Calculated properties

| Crystal | Space group | System | Functional | Result |
|---|---|---|---|---|
| H₄NF-I | - | +6.75% shear strain between [1-100] and [0001] | DFT-PBEsol | energy relative to the unstrained structure 0.735 meV per atom; tangential stress 0.333 GPa |
| Mg₂Cd₂S₃Se | #65 | -2% biaxial strain in the (010) plane | PET-OMAD-S (machine-learned potential) | energy relative to the unstrained structure 7.852 meV per atom; ⟨σ_∥⟩ (tension positive) -3.420 GPa |